{"formula": "Ir2PdZn9", "sg": "P4/mmm, tetragonal", "xc": "r2SCAN", "partial DOS of Ir 5d states at E_F per eV and Ir atom": 0.56, "partial DOS of Pd 4d states at E_F per eV and Pd atom": 0.21, "partial DOS of Zn 3d states at E_F per eV and Zn atom": 0.011}
{"formula": "CuLi2O12P4", "sg": "P-1, triclinic", "xc": "r2SCAN+U", "energy above hull (E_hull) [meV/atom]": 12, "density ρ [g/cm3]": 2.90}
{"formula": "ordered CdSnSb1.5P0.5", "sg": "C2, monoclinic", "xc": "HSE06", "calculated smallest valence-to-conduction band separation at the same k-point [eV]": 0.35, "calculated E_g (with SOC) [eV]": 0.21, "calculated SOC-corrected minimum direct gap [eV]": 0.21}
{"formula": "(H3O)C2O2Cl2F·5H2O", "sg": "P-1, triclinic", "xc": "r2SCAN+rVV10 shifted to the HSE06 gap", "refractive index n at 41° from [010] (λ = 589 nm)": 1.50, "refractive index n at 53° from [010] (λ = 589 nm)": 1.51, "n(589 nm) at 19° from the a axis": 1.58}
{"formula": "AgCl6RbSe", "sg": "P312, trigonal", "xc": "r2SCAN+rVV10 shifted to the HSE06 gap", "direct optical absorption onset E_onset at 1 μm⁻¹ [eV]": 3.28, "calculated blueshift of the absorption onset from the bandgap [eV]": 0.03, "direct optical absorption onset E_onset at 10 μm⁻¹ [eV]": 3.35, "direct absorption coefficient at 589 nm [per μm]": 0.00, "photovoltaic efficiency limit of a 0.5 μm film from direct optical transitions [%]": 2.2}
{"formula": "FeO24P6Sb3", "sg": "R3, rhombohedral", "xc": "r2SCAN+U", "ab-plane hole mass [mₑ]": 19, "hole effective mass along c [mₑ]": 5.6}
{"formula": "silver iodide-IV", "xc": "r2SCAN+rVV10", "B/G": 2.74, "v_l [km/s]": 2.04, "S-wave velocity V_S [km/s]": 1.01, "Debye velocity [km/s]": 1.14, "Debye temp. [K]": 108, "κ_L,min [W/(m·K)]": 0.23, "expt.": "AgI (B3, F-43m): transverse speed of sound 0.86 km/s (polycrystal); AgI (phase not stated): longitudinal speed of sound 2.29 km/s (298 K); AgI (zincblende, F-43m): Debye temperature 134 K"}
{"formula": "F8H2PbPt", "sg": "C2/m, monoclinic", "xc": "r2SCAN+rVV10", "average volume of lead atoms by Bader partitioning [Å3]": 22.6, "average volume of platinum atoms by Bader partitioning [Å3]": 12.3, "average volume of hydrogen atoms by Bader partitioning [Å3]": 0.8, "average volume of fluorine atoms by Bader partitioning [Å3]": 14.2}